1. F$_6$LiRbRu [P312]: r2SCAN m$_e$* (DOS) 29 m_0, effective density of states in the conduction band at room temperature 3.9e+21 per cm³, energy difference from the first conduction band to the next with the same spin 0.00 eV, absolute energy difference between the majority- and minority-spin conduction band edges 1.80 eV, density-of-states mass m$_d$* for holes 23 m_0, valence-band effective DOS at room temperature 2.8e+21 per cm³
2. Br$_6$GeLi$_2$Mn [R3]: r²SCAN+U+rVV10 m$_e$* (DOS) 4.6 m_0, effective density of states in the conduction band at room temperature 2.5e+20 per cm³, energy difference from the first conduction band to the next with the same spin 0.09 eV, effective mass (holes) 2.0 m_0, density-of-states mass m$_d$* for holes 2.1 m_0, valence-band effective DOS at room temperature 7.8e+19 per cm³
3. AsAu$_2$KS$_4$ [I222]: r²SCAN+rVV10 m$_e$* (DOS) 1.5 m_0, effective density of states in the conduction band at room temperature 4.5e+19 per cm³, energy offset of the second conduction band from the first 1.21 eV, effective mass (holes) 0.59 m_0, density-of-states mass m$_d$* for holes 0.71 m_0, valence-band effective DOS at room temperature 1.5e+19 per cm³
4. CsCr2ThO8 [P-1]: r²SCAN+U m$_e$* (DOS) 2.7 m_0, effective density of states in the conduction band at room temperature 1.1e+20 per cm³, energy difference from the first conduction band to the next with the same spin 0.02 eV, effective mass (holes) 37 m_0, density-of-states mass m$_d$* for holes 9.9 m_0, valence-band effective DOS at room temperature 7.9e+20 per cm³